Computed values

Task: estimate the transition-state theory on ωB97M-V//r²SCAN+rVV10 result for the etch step *Zn + *SH + HCl(g) → *Zn-Cl + H2S(g) (HCl turning SH into H2S) on sphalerite-structure ZnS(110), one H2S for every top Zn, with one third split into SH plus H (periodic surface cell, 1.22 nm² in area) (remark: not checked against measurements; the reference surface relaxed to a lower form).
Answer: log10 of the rate per empty site in s⁻¹ for gas-phase reactant at 1 Torr crossing the barrier at 25 °C -0.7, log10 of the rate per empty site in s⁻¹ for gas-phase reactant at 1 Torr crossing the barrier at 250 °C 0.5, log10 of the rate per empty site in s⁻¹ for gas-phase reactant at 1 Torr crossing the barrier at 600 °C 1.2, log10 of the rate coefficient in s⁻¹ for crossing the activation barrier from the adsorbed state, 25 °C 3.6, log10 of the rate coefficient in s⁻¹ for crossing the activation barrier from the adsorbed state, 250 °C 7.1 and log10 of the rate coefficient in s⁻¹ for crossing the activation barrier from the adsorbed state, 600 °C 8.9